First-principles data

## HfF4(100), ligand transfer F* + Zn(CH3)2 → CH3* + ZnF(CH3), which hands CH3 to a top Hf atom (originally bonded to 6 F), 1.52 nm² cell
ωB97M-V//r2SCAN+rVV10 results
remark: r2SCAN+rVV10 missed its lab check on barriers; the saddle covers only part of the step; the saddle may be that of another motion
activation barrier (from the adsorbed state): 0.20 eV
transition-state energy (relative to the separated reactants): -0.64 eV
reverse barrier (from the adsorbed products): 0.19 eV
overall barrier (largest rise from any state to a later one, desorption included): 1.98 eV

## amorphous In-Zn oxide (In:Zn = 1:5), Zn atom (neighbours O at 1.98, 2.02, 2.02 and 2.49 Å; H at 1.71 Å; nearest metal Zn at 3.12 Å; 1.71 Å from the defect) at interstitial H (charge -1; as H on metal; nearest metals Zn at 1.7 Å, In at 1.9 Å, In at 2.8 Å, Zn at 2.8 Å and Zn at 2.9 Å)
LAK on r2SCAN geometries results
remark: such values missed their lab check; a learned potential made the glass; usually not the lowest form at this charge
quadrupole coupling C_Q of ⁶⁷Zn: 16.7 MHz
field-gradient asymmetry η: 0.45

## initially bare Ge(100), with buckled dimers (p(2×2)), then modified (added Cl: 3.1 per nm²), recoil ejection of GeCl from the surface, kick along the outward normal to the group GeCl as a whole, which has 3 Ge-Ge bonds to the surface and whose Ge lies 2.03 Å below the highest atom, 1.28 nm² cell at 0 K, one trajectory after a recoil of 6.1 eV
r2SCAN molecular dynamics results
greatest force pulling the GeCl back: 3.38 eV/Å
rise of the GeCl at the greatest force: 0.940 Å
angle of its flight from the normal (as the GeCl comes clear): 27 degrees
kinetic energy of its lateral motion (as the GeCl comes clear): 0.10 eV
kinetic energy of its rotation and vibration (as the GeCl comes clear): 0.16 eV
kinetic energy of the slab (as the GeCl comes clear): 0.65 eV

## vapor-phase conversion of Mo(C<sub>6</sub>H<sub>6</sub>)(CO)<sub>2</sub> into MoH(SiHCl<sub>2</sub>)(C<sub>6</sub>H<sub>6</sub>)(CO)<sub>2</sub> via SiH<sub>2</sub>Cl<sub>2</sub> oxidative addition
r2SCAN-D4//ωB97X-D3(BJ) results
remark: the same calculation in ωB97M-V missed its lab check on transition metals' reaction enthalpies; the bond is only partly broken in the product
reaction enthalpy at 298 K: -166.4 kJ/mol

## bare α-Al2O3(0001), reaction Zr(NEtMe)4 → Zr(NEtMe)3* + NEtMe* (dissociative adsorption), 1.37 nm² cell
r2SCAN+rVV10 results
remark: not checked against measurements
adsorption energy before reaction (negative if bound): -6.55 eV
reaction energy (from the separated reactants to the product): -5.89 eV
reaction energy (from the separated reactants to the product, at the best site found): -6.35 eV

## dissociation of adsorbed HCHO into adsorbed CH<sub>2</sub> and O on Ir(111) with 1.9 preadsorbed Cp ligands per nm², 1.61 nm² cell
harmonic transition-state theory on RPBE//rev-vdW-DF2 results
remark: the layer has a lower arrangement that the search missed
log10 of the forward rate constant in s⁻¹ (200 °C): 3.3
log10 of the forward rate constant in s⁻¹ (300 °C): 5.0
log10 of the forward rate constant in s⁻¹ (400 °C): 6.3

## amorphous indium-gallium oxide (3:1 In:Ga), O atom (bonded to 3 In and 1 Ga; 3.41 Å from the defect) at interstitial H (charge +1; as a hydroxyl; nearest metals Ga at 2.5 Å, In at 2.5 Å, In at 2.6 Å, In at 2.6 Å and In at 3.1 Å)
r²SCAN results
remark: such values missed their lab check; a learned potential made the glass
quadrupole coupling C_Q of ¹⁷O: -3.01 MHz
field-gradient asymmetry η: 0.80

## aqueous reaction Si(OH)3(OC(O)(CH3)) + H3PO4 → CH3COOH + Si(OH)3(OP(O)(OH)2), undissociated molecules at 1 mol/L in pure water, no explicit solvent
DLPNO-CCSD(T)/CBS//B3LYP-D4 plus ωB97M-V/SMD solvation results
remark: checked against only a few measurements
Gibbs energy of reaction at 25 °C: -16.8 kJ/mol

## cubic Y2O3 (Ia-3), Zn on Y's site, charge -2, spin 1/2, on the Y site with 6 O at a mean 2.28 Å, about C1 symmetry, nucleus: O with 1 Zn at 2.07 Å and 3 Y at 2.23 to 2.30 Å, 2.07 Å from the atom with the most spin
DD-PBE0 on HSE06 geometries results
remark: this charge is never the stable one
isotropic ¹⁷O hyperfine coupling a: -65.1 MHz
axial ¹⁷O hyperfine coupling b (A∥ = a + 2b): -10.8 MHz
quadrupole coupling eQVzz/h of ¹⁷O: -3.01 MHz
net spin on the atom (in its Voronoi cell): 0.080 electrons

## InAlP<sub>2</sub> (P-4m2) with 6.25% of the P sites occupied by Si (1.4×10²¹ cm⁻³), ordered alloy, periodic array of neutral dopants, at the undoped r2SCAN lattice, site symmetry mm2
r²SCAN results
remark: not checked against measurements
mean nearest-neighbor distance of Si: 2.490 Å
shortest nearest-neighbor distance of Si: 2.423 Å
longest nearest-neighbor distance of Si: 2.558 Å
displacement of Si from the lattice site: 0.06 Å
mean nearest-neighbor distance of the replaced atom in the undoped host: 2.463 Å

## an isolated pair of neutral La and Re atoms, lowest electronic state found, relative to the separate atoms
scalar-relativistic LDA results
remark: not checked against measurements
interaction energy (0.9 Å apart): 494.6 eV
interaction energy (1 Å apart): 304.0 eV

## gaseous FeF(CO)3, name: tricarbonylfluoroiron
CCSD(T)//ωB97X-D3(BJ) results
remark: not checked against measurements; a large triples correction; a ground state's spin is unsure
adiabatic ionization energy: 7.51 eV

## zinc-blende InP (F-43m), C on P's site next to Cd on In's site, charge -1, spin 1/2, about C3v symmetry, nucleus: Cd with 3 P at 2.56 Å and 1 C at 2.67 Å, part of the defect, 2.67 Å from the atom with the most spin
r2SCAN on HSE06 geometries results
net spin on the atom (in its Voronoi cell): 0.052 electrons

## substitutional fluorine impurity (F_O) in an amorphous oxide of In and Ga in the atomic ratio 2:1, charge +1, as a fluoride ion, with F bonded to Ga at 2.14 Å, In at 2.17 Å, In at 2.19 Å
r²SCAN results
remark: a learned potential made the glass
highest harmonic wavenumber of the defect's atoms, with the host held: 386 cm-1
Bader charge of that F: -0.81 e

## amorphous In-Ga-Zn oxide (In:Ga:Zn = 2:1:2), O atom (bonded to 2 In and 1 Zn; 3.64 Å from the defect) at an O vacancy holding one H (charge +1; as H on metal; the missing O was bonded to 2 In and 1 Ga; nearest metals In at 2.0 Å, Ga at 2.0 Å, In at 2.1 Å, Ga at 3.2 Å and Zn at 3.6 Å)
r²SCAN results
remark: not checked against measurements; a learned potential made the glass; includes a lasting rearrangement of the glass; without the cell's charged background, about 0.2 eV higher per unit of positive charge; with the core hole its sign may differ
initial-state O 1s binding-energy shift (relative to its element's mean in the defect-free film): -0.05 eV
initial-state O 1s binding-energy shift (relative to the same atom without the defect): -0.33 eV

## NbAl<sub>3</sub> (#139), dissolved Na, rich limits set by the pure elements or spontaneous vacancies, ignoring other compounds
optB86b-vdW on r2SCAN geometries results
remark: the same calculation in r2SCAN missed its lab check; this route is in doubt
equilibrium activation energy of diffusion by Al vacancies, from its most stable site (Nb-rich): 2.88 eV
equilibrium activation energy of diffusion by Al vacancies, from its most stable site (Al-rich): 4.57 eV

## monoclinic ZrO<sub>2</sub>, nearest-neighbor Mg<sub>Zr</sub>–Ti<sub>Zr</sub> pair, charge 0, atom: O with 1 O at 1.50 Å, 1 Mg at 2.04 Å and 1 Zr at 2.22 Å, 2.0 Å from the defect
r2SCAN ΔSCF results
remark: such values missed their lab check
core-level O 1s binding-energy shift (relative to the same site in the perfect crystal): 2.23 eV
core-level O 1s binding-energy shift (relative to the mean over O's sites in the perfect crystal): 2.01 eV
initial-state part of the O 1s shift (relative to the same site in the perfect crystal): 1.96 eV
final-state (screening) part of the O 1s shift (relative to the same site in the perfect crystal): 0.27 eV

## HfZrO<sub>4</sub> (#7), nearest-neighbor F<sub>O</sub>–Ta<sub>Hf</sub> pair, polar orthorhombic phase, Hf and Zr in alternate (001) planes, charge -1, spin 1/2, on the O site with 2 Hf and 2 Zr at a mean 2.19 Å, about C1 symmetry
PBEsol on HSE06 geometries results
remark: this charge is never the stable one
net spin on all the F atoms: 0.00 electrons
net spin on all the Hf atoms: 0.06 electrons
net spin on all the O atoms: 0.29 electrons
net spin on all the Ta atoms: 0.47 electrons
net spin on all the Zr atoms: 0.18 electrons

## hydroxylated m-HfO<sub>2</sub>(001) at a bridging OH coverage of 7.6 nm⁻², F atom (bonded to Hf of the surface; F-surface Hf 1.97 Å) of reacted NF3 (split into NO (with O from the slab, on O) and 3 × F (on Hf)), coverage 0.95 per nm²
r2SCAN on r2SCAN+rVV10 geometries results
remark: other products may be lower
Bader charge of F (ground state): -0.74 e
Bader charge of F (with the core hole, counting its charge): 0.02 e
adsorbate's gain of Bader electrons with the core hole (which overstates the charge transfer): 0.23

## GaAl<sub>7</sub>N<sub>8</sub> (#8), Mn<sub>Ga</sub> defect, an ordered alloy, in the growth that favours it most, with chemical potentials relative to the elements of -0.43 eV for Mn and -0.27 eV for Ga
r2SCAN with HSE06 band edges results
remark: not checked against measurements
formation energy with Fermi level at valence band top (charge +2): -1.46 eV
formation energy with Fermi level at valence band top (charge +1): -0.31 eV
formation energy with Fermi level at valence band top (charge 0): 1.44 eV
formation energy with Fermi level at valence band top (charge -1): 4.07 eV
formation energy with Fermi level at valence band top (charge -2): 10.11 eV
formation energy with Fermi level in mid gap: 1.44 eV

## bare Mo(110), reaction Cu(acac)2 → Cu(acac)* + acac* (dissociative adsorption), 1.12 nm² cell
r2SCAN+rVV10 results
remark: crowded by its periodic images; the saddle covers only a later part of the step; the saddle may be that of another motion
zero-point correction to the activation barrier (from the adsorbed state): 0.01 eV

## gaseous SeCl, name: selenium monochloride
binary-encounter-Bethe (BEB) theory on G0W0 levels//ωB97X-D3(BJ) results
remark: this method missed its lab check
peak total electron-impact ionization cross section: 7.84 Å²

## dissociation of surface-bound SiIOC(CH<sub>3</sub>)(CHC(CH<sub>3</sub>)(O)) into surface-bound acetylacetonate (acac) and SiI on Sc/Si-terminated ScSi(010) (axes c < a < b), acac: acetylacetonate
harmonic transition-state theory on optB88-vdW//rev-vdW-DF2 results
remark: the same calculation in rev-vdW-DF2 missed its lab check on barriers; close to its periodic image, so may depend on the cell's size; the path may rise further; the barrier may be far too high, as the path may not begin at the reactant's lowest pose; only an estimate, as no saddle converged; further bonds break past the saddle
log10 of the forward rate constant in s⁻¹ (200 °C): 3.2
log10 of the forward rate constant in s⁻¹ (300 °C): 4.8
log10 of the forward rate constant in s⁻¹ (400 °C): 6.0
log10 of the backward rate constant in s⁻¹ (300 °C, per site at unit coverages): -2.3

## adsorbate-free Pt(111) surface, ordered monolayer of the amine C4H11N (R-NH2 → RNH2*, R = butyl), 4.28 molecules per nm², 2 per cell
rev-vdW-DF2 results
remark: this kind of calculation missed its lab check; such changes were mostly too negative
change in work function on coating: -3.43 eV